compound  space group  functional  remark  mixing enthalpy with respect to Pmn21 HYO2 and Pmn21 HGaO2 [meV per atom]
H2YGaO4  Pm, #6  AM05  doubtful: it includes the strain energy of another functional's geometry  70.76